Task: estimate the r2SCAN result for the (0 1 0) surface plane of BaAu2GeS4 (C2221, no. 20) (outermost layer Ba, subsurface 2 S).
Answer: outer atoms move out from slab middle (Ba) -0.59 Å

Task: estimate the r2SCAN result for the (021) surface of Ba2Au3 (Cmcm) (ending in BaAu over Au).
Answer: outer atoms move out from slab middle (Ba) -0.36 Å and outer atoms move out from slab middle (Au) -0.09 Å

Task: estimate the r2SCAN result for the (0 2 1) surface plane of Rh6GaAl5 (Cmmm, no. 65) (outermost layer half a layer of Ga, subsurface Rh).
Answer: outer atoms move out from slab middle (Ga) -0.16 Å

Task: estimate the r2SCAN result for the (1 1 1) surface plane of C15 YbRh2 (outermost layer half a layer of Rh, subsurface Yb).
Answer: outer atoms move out from slab middle (Rh) -0.09 Å

Q: What does r2SCAN+rVV10 give for the (0 1 0) surface plane of Ca2SbF (Cmce, no. 64) (outermost layer F, subsurface Ca)?
A: The outer atoms move out from slab middle (F) is -0.16 Å.

Task: estimate the r2SCAN+rVV10 result for the (0001) surface plane of RbTmS2 (R-3m, no. 166) (outermost layer half a layer of Rb, subsurface S) (remark: The ionisation energy lies outside the usual range, so it may be wrong).
Answer: outer atoms move out from slab middle (Rb) -0.32 Å

Task: estimate the r2SCAN+rVV10 result for the (10-12) surface plane of CdTe (P6422, no. 181) (outermost layer CdTe, subsurface CdTe and CdTe).
Answer: outer atoms move out from slab middle (Cd) -1.00 Å and outer atoms move out from slab middle (Te) 0.27 Å

Task: estimate the r2SCAN+rVV10 result for the (2 0 -1) surface plane of Au3Sn2Sb2 (C2/m, no. 12) (outermost layer Sn, subsurface AuSb).
Answer: outer atoms move out from slab middle (Sn) -0.01 Å

Q: What does r2SCAN+rVV10 give for the (1 0 1) surface plane of Ba3Al2As4 (Pnma, no. 62) (outermost layer 2 Ba, subsurface BaAs)?
A: The outer atoms move out from slab middle (Ba) is -0.41 Å.

Task: estimate the r2SCAN result for the (1 1 1) surface plane of cubic Laves phase YIr2 (outermost layer half a layer of Ir, subsurface Y).
Answer: outer atoms move out from slab middle (Ir) -0.10 Å

Q: What does r2SCAN give for the (1 1 1) surface plane of B2 AgZn (outermost layer half a layer of Zn, subsurface Ag)?
A: The outer atoms move out from slab middle (Zn) is -0.34 Å.

Q: What does r2SCAN give for the (1 0 0) surface plane of Mg8IrAu2 (C2/m, no. 12) (outermost layer MgAu, subsurface Mg)?
A: The outer atoms move out from slab middle (Au) is -0.25 Å and the outer atoms move out from slab middle (Mg) is -0.23 Å.

Q: What does r2SCAN give for the (021) surface of Ca2(C2O4)Cl2·2H2O (C2/m) (ending in O2Cl over C)?
A: The outer atoms move out from slab middle (Cl) is 0.18 Å.

Q: What does r2SCAN+rVV10 give for the (1 0 0) surface plane of Cd3Zn2TeSe4 (Imm2, no. 44) (outermost layer Cd3Zn2TeSe4, subsurface Cd3Zn2TeSe4)?
A: The outer atoms move out from slab middle (Zn) is -0.67 Å and the outer atoms move out from slab middle (Te) is 0.63 Å.

Q: What does r2SCAN give for the (0001) surface plane of CaMn2P2 (P-3m1, no. 164) (outermost layer half a layer of Ca, subsurface P) (remark: The ionisation energy lies outside the usual range, so it may be wrong)?
A: The outer atoms move out from slab middle (Ca) is -0.42 Å.

Q: What does r2SCAN give for the (10-11) surface of CaZn2N2 (P-3m1) (ending in Zn over N)?
A: The outer atoms move out from slab middle (Zn) is -0.30 Å.

Task: estimate the r2SCAN result for the (0 0 1) surface plane of La2NiAl4Ge2 (I4/mmm, no. 139) (outermost layer La, subsurface Ge).
Answer: outer atoms move out from slab middle (La) -0.18 Å

Q: What does r2SCAN give for the (10-10) surface plane of BiAlIrO6 (P-31c, no. 163) (outermost layer half a layer of Bi2O4, subsurface AlIr)?
A: The outer atoms move out from slab middle (Bi) is -0.14 Å.

Q: What does r2SCAN give for the (1 1 0) surface plane of Sb3O7F (Cmmm, no. 65) (outermost layer half a layer of F, subsurface O)?
A: The outer atoms move out from slab middle (F) is 0.60 Å.

Task: estimate the r2SCAN result for the (0 0 1) surface plane of popovite (Cu5O2(AsO4)2) (outermost layer Cu, subsurface O).
Answer: outer atoms move out from slab middle (Cu) -0.62 Å

Task: estimate the r2SCAN+rVV10 result for the (2 0 1) surface plane of ordered SrSe0.25S0.75 (C2/m, no. 12) (outermost layer half a layer of Se, subsurface Sr).
Answer: outer atoms move out from slab middle (Se) 0.09 Å

Task: estimate the r2SCAN result for the (10-10) surface plane of PtPb (P63/mmc, no. 194) (outermost layer Pb, subsurface 2 Pt).
Answer: outer atoms move out from slab middle (Pb) -0.07 Å

Task: estimate the r2SCAN result for the (2 1 1) surface plane of Zr2CoH5 (P4/ncc, no. 130) (outermost layer H, subsurface H and H).
Answer: outer atoms move out from slab middle (H) 0.03 Å

Q: What does r2SCAN give for the (1 1 0) surface plane of Y6In2O (Fm-3m, no. 225) (outermost layer half a layer of Y, subsurface Y2In2O)?
A: The outer atoms move out from slab middle (Y) is -0.33 Å.